Simulation summary

Compound; Symmetry; Theory; Result
BiRb2SbTe4; P2/m; r²SCAN+rVV10; "density 5.59 g/cm³; energy above competing phases 1 meV/atom; cohesive energy 2.79 eV/atom"
LiBe2O2; R-3m; r²SCAN+rVV10; "width of the clear window above the lowest plasmon 3.76 eV; width of the hyperbolic range of photon energy 2.04 eV; chroma C* 68; lightness L* 79; redness a* -12; yellowness b* 67"
Cl7Na3Pb2; C2/m; r²SCAN+rVV10; formation energy -1.79 eV/atom
Y2SbS; R-3m; r2SCAN; "mean ε2 of the transitions between bands from 800 to 2500 nm 9.7; mean absorption of a small sphere in water from 700 to 1350 nm 14.1 μm² per μm³; mean absorption of a small sphere in water from 400 to 700 nm 14.5 μm² per μm³"
Ba2TiO4; I4/mmm; a calculation of effective masses (r²SCAN on HSE06's structure, without spin-orbit coupling); "hole mass in the heaviest direction 1.86 mₑ; holes' distance to the next band at their edge 0.70 eV; electrons' least distance to the next band, among the states near their edge 0.86 eV; holes' least distance to the next band, among the states near their edge 0.40 eV"
As2Li2Zr; P-3m1; HSE06; net magnetic moment 0.00 μB/atom
BGa3O6; P6_3/m; r²SCAN, averaged at 300 K; mean hole mass 6.80 mₑ
CaCo2Ge2; I4/mmm; PBEsol; net magnetic moment 0.00 μB/atom
LiIn2; Cmcm; r2SCAN; "density 5.72 g/cm³; energy above competing phases 9 meV/atom; cohesive energy 2.39 eV/atom; states at Fermi level 0.15 per eV per atom"
InF3·3H2O; Pc; r²SCAN+rVV10; formation energy -1.62 eV/atom
MnIrAl2; P4/mmm; r2SCAN; net magnetic moment 0.67 μB/atom
IrRhSc2; Fm-3m; r2SCAN; formation energy -1.12 eV/atom
PtScZn; Cmcm; r2SCAN; volume 17.1 Å³/atom
BaC2N2O2; R-3; HSE06; calculated least direct gap 6.05 eV
AlIr2Sc; Fm-3m; phonons alone in r²SCAN, at 300 K; mean free path of electrons at 300 K in r2SCAN 152.3 nm
MoS4W; P-6m2; r²SCAN with spin-orbit coupling; "spin splitting at the valence edge in r2SCAN 0.000 meV; Rashba coefficient of the valence edge in r2SCAN 0.00 eV Å; spin splitting at the conduction edge in r2SCAN 3 meV; valley splitting of the valence edge in r2SCAN 0.000 meV"